DFT results

DFT-PBEsol gives the titanium niobium vanadium nitride TiNbVN₃ (Imm2) a density of states within about 0.2 eV of the Fermi level of 0.554 states/eV per atom.
DFT-PBEsol predicts that Nb2CN (P3m1) has a density of states within about 0.2 eV of the Fermi level of 0.698 states/eV per atom and a mean Fermi velocity of 3.667 10⁵ m/s.
PBE+D3(BJ) predicts that the lithium tungsten sulfide LiW₃S₆ (P-3m1) has a density of states within about 0.2 eV of the Fermi level of 0.483 states/eV per atom.
DFT-PBEsol gives the Ti-Pt-Zn compound TiPtZn₂ (Fm-3m) (remark: doubtful) a density of states within about 0.2 eV of the Fermi level of 0.618 states/eV per atom.
DFT-PBE gives the iron aluminum oxide FeAlO₃ (R32) (remark: not the ground state) a density of states within about 0.2 eV of the Fermi level of 0.566 states/eV per atom, a spin polarisation near the Fermi level of -5.08 % and a largest spin moment on one atom of 3.871 μB.
PBEsol+SOC predicts that SnGe (Cm) (+1% biaxial strain in the (001) plane) has a density of states within about 0.2 eV of the Fermi level of 0.446 states/eV per atom.
DFT-PBE gives Zn₂Ni₂SbAs (P4mm) (-1% uniaxial strain parallel to [001]) a density of states within about 0.2 eV of the Fermi level of 0.402 states/eV per atom.
DFT-PBE predicts that Ti4Al2CN (P-3m1) (-1.5% biaxial strain in the (0001) plane) has a density of states within about 0.2 eV of the Fermi level of 0.442 states/eV per atom, an energy relative to the unstrained cell of 6.003 meV/atom and a mean in-plane stress, positive in tension of -4.880 GPa.